Computed values

With r2SCAN+D3(BJ), we obtain for AlB5N6 [P-62m] (+1.5% uniaxial strain along [1-100]) (remark: doubtful) a m$_{e}$* of 0.75 m0.
Calculations on V$_{2}$NbSi$_{6}$ [C222] with DFT (PBE) yield a mean density of states in a window of roughly ±0.2 eV centred on E$_{F}$ of 0.518 states/eV per atom.